Computed values

reaction Zr(CH3O)(MeCp)2(CH2)* → Zr(CH3O)(MeCp)2* + CH2* on Al-terminated D023-ZrAl3(110) by optB88-vdW//rev-vdW-DF2 (remark: the same calculation in rev-vdW-DF2 missed its lab check; no saddle, and the path may rise further) → barrier along the proposed path, relative to the adsorbed reactant 1.11 eV
Ir(CH₂CHCH₂)₃* → Ir(CH₂CHCH₂)₂(CH₂CHCH)* + H* on Ir(111) precovered with 3.7 NH/nm², 1.61 nm² cell by optB88-vdW//rev-vdW-DF2 (remark: the same calculation in rev-vdW-DF2 missed its lab check on clean surfaces' barriers; the layer rearranges into a lower form than its reference; counts from the reactant's rearranged layer; the top may be too high, as its layer is in a higher form than the reactant's; the search may have missed a lower arrangement of the layer; the barrier may be far too high, as the top wasn't joined to the reactant; the barrier may be too low, as DFT didn't follow the whole path; no saddle, as the path falls straight to the products) → barrier along the proposed path, relative to the adsorbed reactant 0.82 eV
reaction AlH3(N(CH3)3)* → AlH3* + N(CH3)3* on Al-terminated RuAl(100) precovered with 3.1 (Cp) per nm², 1.61 nm² cell by rev-vdW-DF2 (remark: this method missed its lab check on clean surfaces' barriers; no saddle, and the path may rise further) → barrier along the proposed path, relative to the adsorbed reactant 0.82 eV, apparent activation energy along the proposed path, relative to the reactant in the gas phase -0.39 eV
reaction AlH(EtCp)* → AlH* + (EtCp)* on Al-terminated NiAl(100) by r²SCAN+rVV10//rev-vdW-DF2 (remark: the same calculation in rev-vdW-DF2 missed its lab check; an adsorbate's ring lies on the surface, and has nearly left its metal; the barrier may be far too high, as the path may not begin at the reactant's lowest pose; no saddle, as the path falls straight to the products) → barrier along the proposed path, relative to the adsorbed reactant 0.60 eV
RuO₄* → RuO₃* + O* on Ru(101̄5) precovered with 8.9 NH/nm², 1.35 nm² cell by rev-vdW-DF2 (remark: this method missed its lab check on clean surfaces' barriers; the layer rearranges into a higher form than its reference, and a lower one may exist; no saddle, as the path falls straight to the products; further bonds break past the saddle) → barrier along the proposed path, relative to the adsorbed reactant 0.23 eV, apparent activation energy along the proposed path, relative to the reactant in the gas phase -4.22 eV
dissociation of adsorbed SiH₂Br to adsorbed SiH₂ and Br on Sc/Si-terminated ScSi(010) (unit cell with c < a < b) by rev-vdW-DF2 (remark: this method missed its lab check; a bond is so stretched that an adsorbate may be little more than its pieces; no saddle was found on the path) → barrier along the proposed path, relative to the adsorbed reactant 0.00 eV
reaction MoO2(acac)2* → MoO(acac)2* + O* on Mo(321) precovered with 7.8 O per nm², 1.67 nm² cell, acac: acetylacetonate by r²SCAN+rVV10//rev-vdW-DF2 (remark: the same calculation in rev-vdW-DF2 missed its lab check on clean surfaces' barriers; the barrier may be far too high, as the top wasn't joined to the reactant; no saddle, as the path falls straight to the products) → barrier along the proposed path, relative to the adsorbed reactant 0.44 eV, apparent activation energy along the proposed path, relative to the reactant in the gas phase -3.91 eV
reaction HBr* → Br* + H* on Si/Ti-terminated C54-TiSi2(131) (axes a < b < c) by r²SCAN+rVV10//rev-vdW-DF2 (remark: the same calculation in rev-vdW-DF2 missed its lab check; probably too high; no saddle, as the path falls straight to the products; the top lies below the separated reactants or products) → barrier along the proposed path, relative to the adsorbed reactant -0.12 eV, apparent activation energy along the proposed path, relative to the reactant in the gas phase -0.85 eV
surface reaction AlH(CH₃)₂Cl* → Al(CH₃)₂Cl* + H* over θ-CuAl₂(101) (Al/Cu termination) by RPBE//rev-vdW-DF2 (remark: a bond is so stretched that an adsorbate may be little more than its pieces; no saddle was found on the path) → barrier along the proposed path, relative to the adsorbed reactant 0.33 eV
RhH(CO)₄(a) → RhH(CO)₃(a) + CO(a) on Rh(111) precovered with 6.0 × 10¹⁴ NH/cm², 1.01 nm² cell by RPBE//rev-vdW-DF2 (remark: a bond is so stretched that an adsorbate may be little more than its pieces; the layer rearranges into a higher form than its reference, and a lower one may exist; an adsorbed state may be short-lived; it may split as it lands; no saddle, as the path falls straight to the products; the top lies below the separated reactants or products) → barrier along the proposed path, relative to the adsorbed reactant -0.03 eV